RPBE gives a single Cu adatom on Cu(100) with Si in a quarter of its top layer (remark: the same calculation in r2SCAN+rVV10 missed its lab check on metal adatoms; the added element's arrangement is assumed) an E_ads (vs. isolated atom, negative = bound) of -2.549 eV.
RPBE gives an isolated Ru adatom on a monolayer of Al grown pseudomorphically on Ru(0001) (remark: the same calculation in r2SCAN+rVV10 missed its lab check on metal adatoms; the added element's arrangement is assumed) an E_ads (vs. isolated atom, negative = bound) of -4.970 eV.